crystal	system	functional	remark	vertical level above valence band of Al0.25Ga0.75N (charge -1 to 0) [eV]	relaxation energy after the vertical transition (charge -1 to 0) [eV]	mass-weighted displacement ΔQ between the charge states (0/-1) [amu^½ Å]
an N vacancy near the interface of SiO2 on the polar faces of Al0.25Ga0.75N	0.7 Å into the Al0.25Ga0.75N from interface 2, the N face, (000-1), of Al0.25Ga0.75N against SiO2, at a site bonded to 1 Al + 2 Ga + 1 Si	HSE	one site in one model; one charge is only metastable; the defect moves or rebonds away from this site; this method missed its lab check; includes rebonding	2.53	1.33	6.5